Simulation summary

| compound | system | theory | remark | result |
|---|---|---|---|---|
| bare TiN(100) surface | reaction butanal → C4H7O* + H* (by C-H scission, on the surface's metal atoms), 1.16 nm² cell, gas at 10 Pa | transition-state theory on rev-vdW-DF2//r2SCAN+rVV10 | this method missed its lab check on sticking probabilities; assumes that the H is carried off | log10 of the net rate per site in s⁻¹, ignoring competing reactions (150 °C) 1.9; log10 of the net rate per site in s⁻¹, ignoring competing reactions (250 °C) 1.4; log10 of the net rate per site in s⁻¹, ignoring competing reactions (350 °C) 1.0; log10 of the net rate per site in s⁻¹, ignoring competing reactions (450 °C) 0.8 |
| amorphous Ta2O5 with 4.7 OH per 100 Å² of surface | reaction O-H* + hexyne → O-(hexyne·H)* (hexyne = 3-hexyne), 1.27 nm² cell, gas at 10 Pa | transition-state theory on ωB97M-V//r2SCAN+rVV10 | r2SCAN+rVV10 missed its lab check on sticking probabilities; a lower path may exist; one patch of a glass that a learned potential made; the saddle may be that of another motion; the slab has a lower form | log10 of the net rate per site in s⁻¹, ignoring competing reactions (150 °C) -9.1; log10 of the net rate per site in s⁻¹, ignoring competing reactions (250 °C) -7.7; log10 of the net rate per site in s⁻¹, ignoring competing reactions (350 °C) -6.7; log10 of the net rate per site in s⁻¹, ignoring competing reactions (450 °C) -5.9 |
| amorphous Al2O3 with 7.2 OH per 100 Å² of surface | reaction Mo(CO)6 → Mo(CO)5* + CO at a full inhibitor layer of hexafluoroacetylacetone (enol) (bound by Hhfac + OH* → C5HO2F6* + H2O; 2.7 per nm²), less one molecule per cell,, 1.11 nm² cell, gas at 10 Pa | transition-state theory on rev-vdW-DF2//r2SCAN+rVV10 | not checked against measurements; an unconfirmed saddle; one patch of a glass that a learned potential made; the slab has a lower form; with estimated vibrations | log10 of the net rate per site in s⁻¹, ignoring competing reactions (150 °C) -22.3; log10 of the net rate per site in s⁻¹, ignoring competing reactions (250 °C) -18.1; log10 of the net rate per site in s⁻¹, ignoring competing reactions (350 °C) -15.2 |
| bare cobalt(0001) | reaction [C2H5O]* + Hf(NMe2)4 → NMe2* + [C2H5O]Hf(NMe2)3 (Hf(NMe2)4 = tetrakis(dimethylamido)hafnium) at a full inhibitor layer of ethanol (bound by EtOH → C2H5O* + ½ H2; 5.4 per nm²), less one molecule per cell,, 1.47 nm² cell, gas at 10 Pa | transition-state theory on rev-vdW-DF2//r2SCAN+rVV10 | not checked against measurements; an unconfirmed saddle; the reference layer relaxed to a lower form; with estimated vibrations | log10 of the net rate per site in s⁻¹, ignoring competing reactions (150 °C) -21.0; log10 of the net rate per site in s⁻¹, ignoring competing reactions (250 °C) -18.0; log10 of the net rate per site in s⁻¹, ignoring competing reactions (350 °C) -15.9 |
| native oxide of molybdenum, modeled as amorphous MoO3 with 4.1 OH per nm² | reaction O-H* + Mo(NtBu)2(NMe2)2 → O-Mo(NtBu)2(NMe2)* + HNMe2 (Mo(NtBu)2(NMe2)2 = bis(tert-butylimido)bis(dimethylamido)molybdenum), 1.46 nm² cell, gas at 10 Pa | transition-state theory on rev-vdW-DF2//r2SCAN+rVV10 | this method missed its lab check on sticking probabilities; an electron probably moves on adsorption; an upper limit; no saddle was found; one patch of a glass that a learned potential made; the adsorbed molecule is an ion | log10 of the net rate per site in s⁻¹, ignoring competing reactions (150 °C) 4.2; log10 of the net rate per site in s⁻¹, ignoring competing reactions (250 °C) 4.1; log10 of the net rate per site in s⁻¹, ignoring competing reactions (350 °C) 4.1; log10 of the net rate per site in s⁻¹, ignoring competing reactions (450 °C) 4.0 |
| bare copper(111) | reaction Hf(MeCp)2Me(OMe) → C14H19HfO* + H* (by C-H scission; Hf(MeCp)2Me(OMe) = methoxo(methyl)bis(methylcyclopentadienyl)hafnium), 1.48 nm² cell, gas at 10 Pa | transition-state theory on r2SCAN+rVV10 | this method missed its lab check on sticking probabilities; assumes that the H is carried off | log10 of the net rate per site in s⁻¹, ignoring competing reactions (150 °C) -1.6; log10 of the net rate per site in s⁻¹, ignoring competing reactions (250 °C) -1.9; log10 of the net rate per site in s⁻¹, ignoring competing reactions (350 °C) -2.1; log10 of the net rate per site in s⁻¹, ignoring competing reactions (450 °C) -2.2 |
| amorphous SiO2 with 4.1 OH per 100 Å² of surface | reaction O-H* + HfCp2Me2 → O-Hf(C5H5)2Me* + CH4 (HfCp2Me2 = bis(cyclopentadienyl)dimethylhafnium) at a full inhibitor layer of trimethoxy(propyl)silane (bound by Si(nPr)(OMe)3 + H* → SiC5H13O2* + CH4O; 2.8 per nm²), 1.45 nm² cell, gas at 10 Pa | transition-state theory on optB88-vdW//r2SCAN+rVV10 | not checked against measurements; from a constrained structure, not a true saddle; one patch of a glass that a learned potential made; the final products' energy is unknown; the slab has a lower form; with estimated vibrations | log10 of the net rate per site in s⁻¹, ignoring competing reactions (150 °C) -48.9; log10 of the net rate per site in s⁻¹, ignoring competing reactions (250 °C) -39.9; log10 of the net rate per site in s⁻¹, ignoring competing reactions (350 °C) -33.8 |
| bare molybdenum(110) | reaction OctPO3H2 → C8H18O3P* + H* (by O-H scission; OctPO3H2 = octylphosphonic acid), 1.54 nm² cell, gas at 10 Pa | transition-state theory on rev-vdW-DF2//r2SCAN+rVV10 | this method missed its lab check on sticking probabilities; crowded by its periodic images | log10 of the net rate per site in s⁻¹, ignoring competing reactions (150 °C) 4.3; log10 of the net rate per site in s⁻¹, ignoring competing reactions (250 °C) 4.2; log10 of the net rate per site in s⁻¹, ignoring competing reactions (350 °C) 4.2; log10 of the net rate per site in s⁻¹, ignoring competing reactions (450 °C) 4.1 |
| bare Ru(0001) | reaction HfI4 → HfI3* + I* at a full inhibitor layer of 3-hexyne (bound by hexyne → C6H9* + ½ H2; 3.2 per nm²), less one molecule per cell,, 1.57 nm² cell, gas at 10 Pa | transition-state theory on optB88-vdW//r2SCAN+rVV10 | not checked against measurements; from a constrained structure, not a true saddle; other bonds change too; the inhibitors move aside, over an unknown barrier; the rate leaves out the wait in a deeper state, so may be far too fast; the top may be a constrained point on the way into the layer; with estimated vibrations | log10 of the net rate per site in s⁻¹, ignoring competing reactions (150 °C) 0.0; log10 of the net rate per site in s⁻¹, ignoring competing reactions (250 °C) -2.1; log10 of the net rate per site in s⁻¹, ignoring competing reactions (350 °C) -4.0 |
| amorphous WO3 with 4.1 OH per nm² (a model of tungsten's native oxide) | reaction O-[C5H13O2Si]* + Hf(NMe2)4 → O-Hf(NMe2)3* + [C5H13O2Si]NMe2 (Hf(NMe2)4 = tetrakis(dimethylamido)hafnium) at a full inhibitor layer of trimethoxy(propyl)silane (bound by Si(nPr)(OMe)3 + H* → SiC5H13O2* + CH4O; 2.0 per nm²), less one molecule per cell,, 1.46 nm² cell, gas at 10 Pa | transition-state theory on optB88-vdW//r2SCAN+rVV10 | not checked against measurements; from a constrained structure, not a true saddle; one patch of a glass that a learned potential made; the separated products may be too high; with estimated vibrations | log10 of the net rate per site in s⁻¹, ignoring competing reactions (150 °C) -11.1; log10 of the net rate per site in s⁻¹, ignoring competing reactions (250 °C) -9.5; log10 of the net rate per site in s⁻¹, ignoring competing reactions (350 °C) -8.9 |
| amorphous HfO2 with 6.7 OH per nm² | reaction [C4H9S]* + Hf(NEtMe)4 → NEtMe* + [C4H9S]Hf(NEtMe)3 (Hf(NEtMe)4 = tetrakis(ethylmethylamido)hafnium) at a full inhibitor layer of butanethiol (bound by BuSH + OH* → C4H9S* + H2O; 3.3 per nm²), 1.19 nm² cell, gas at 10 Pa | transition-state theory on r2SCAN+rVV10 | not checked against measurements; from a constrained structure, not a true saddle; one patch of a glass that a learned potential made; with estimated vibrations | log10 of the net rate per site in s⁻¹, ignoring competing reactions (150 °C) -10.2; log10 of the net rate per site in s⁻¹, ignoring competing reactions (250 °C) -9.6; log10 of the net rate per site in s⁻¹, ignoring competing reactions (350 °C) -9.2 |
| β-Si3N4(0001) with 6.0 OH/nm² and 6.0 NH/nm² | reaction O-H* + Ru(acac)3 → O-Ru(acac)2* + Hacac (Ru(acac)3 = tris(acetylacetonato)ruthenium), 1.50 nm² cell, gas at 10 Pa | transition-state theory on HSE06-D3(BJ)//r2SCAN+rVV10 | r2SCAN+rVV10 missed its lab check on sticking probabilities; a lower, reacted state exists; the saddle covers only part of the step; the slab has a lower form | log10 of the net rate per site in s⁻¹, ignoring competing reactions (150 °C) -5.9; log10 of the net rate per site in s⁻¹, ignoring competing reactions (250 °C) -5.6; log10 of the net rate per site in s⁻¹, ignoring competing reactions (350 °C) -5.4; log10 of the net rate per site in s⁻¹, ignoring competing reactions (450 °C) -5.2 |